Simulation summary

crystal, case, functional, remark, result
beta-gallium(III) oxide, "substitutional nitrogen on the oxygen site neighboring interstitial hydrogen (N_O–Hᵢ), O site in a shell of 3 Ga, mean radius 1.87 Å, charge states +1 and 0 with net moments of 1 μB and 0 μB respectively, the 0 state being metastable", HSE06 hybrid DFT, one charge is never the lowest (negative U); such values missed their lab check, "E(q = +1, R_eq of q = 0) − E(q = +1, R_eq of q = +1) 1.09 eV; Huang–Rhys factor for lattice relaxation after the charge-state change 0 → +1, evaluated in charge state +1 23; effective vibrational energy ħΩ of the charge +1 state along the +1/0 configuration coordinate 41 meV; E(q = 0, R_eq of q = +1) − E(q = 0, R_eq of q = 0) 1.12 eV; Huang–Rhys factor for lattice relaxation after the charge-state change +1 → 0, evaluated in charge state 0 23; effective vibrational energy ħΩ of the charge 0 state along the +1/0 configuration coordinate 43 meV"
N in place of O at the (1̄11) twin boundary in m-HfO₂, "replacing O 1.4 Å from the boundary plane, charge state of -1, 1.32 nm² of boundary per solute", r2SCAN meta-GGA, not checked against measurements; no finite-size charge correction; the two grains differ in potential, E_seg vs. substitutional solute in bulk HfO₂ (E_seg < 0: segregation favored) -0.14 eV
perovskite-phase BaZrO₃ with In occupying 1 of the Zr sites and F occupying 1 of the O sites in 8 formula units, "configuration: lowest-energy found, stress: none, space group: Pm", DD-PBE0 on r²SCAN+rVV10 geometries, not checked against measurements; its symmetry isn't settled, calculated band gap 5.09 eV
adsorbed (CH3)3Ga on a bare GaP(110) surface, "coverage 0.80 per nm², reacted: split into GaC2H6 (on P) and CH3 (on Ga), 1 Ga-C bond opened", r²SCAN+rVV10, this method missed its lab check; other products may be lower, reactive adsorption energy from the gas (negative if exothermic) -1.59 eV
"O interstitial near the polar-face interfaces of SiO₂ on 4H-SiC, model 3", "4.6 Å inside 4H-SiC at interface 1 with SiO₂ (Si face, (0001)), bonds to 1 C plus 1 Si in the 0 charge state and to 3 Si in the -2 charge state", r2SCAN meta-GGA, one site in one model; shallow levels aren't counted, lowest-formation-energy charge state with the Fermi level at the valence band edge of 4H-SiC 0.00 e; equilibrium charge state at E_F = E_C in 4H-SiC -2 e
amorphous In-Ga-Zn-O (In:Ga:Zn = 1:4:1), "O atom (bonded to 2 In and 1 Ga at 1.87 to 2.15 Å), quenched structure 6, no defects", LAK on r²SCAN geometries, such values missed their lab check; a learned potential made the glass, ¹⁷O QCC (C_Q) 5.37 MHz
wet-etch step in which water cleaves the Zr-O bond of ZrF₃-OSi(OH)₃ (cluster model of Zr silicate), hydrolytic cleavage in neat water with 3 additional explicit waters, r²SCAN-D4/SMD//B3LYP-D4, "this method missed its lab check; the metal has fewer neighbors than in many solids, so may react far more easily than its film; the metal may hold too few waters; ωB97M-V's barriers on metals are below measured ones; forms with a further bridge, which can be much lower, were left out", Gibbs free energy barrier at 25 °C (largest rise from the reactants or any preceding minimum) 50.9 kJ mol⁻¹; log10 of the pseudo-first-order Eyring rate constant per bond in s⁻¹ at 25 °C in pure water 3.9
zircon-type hafnium silicate, "substitutional manganese on the hafnium site (MnHf), charge -2, spin 5/2, about D2d symmetry, nucleus: Mn with 8 O at 2.17 to 2.42 Å, part of the defect and with the most spin", r²SCAN on HSE06 geometries, "transition-metal guests' couplings missed their lab check; the orbital term is left out, and may be large", isotropic ⁵⁵Mn HFC a_iso -150 MHz; uniaxial hyperfine parameter b of manganese-55 (defined by A∥ = a + 2b) -1.35 MHz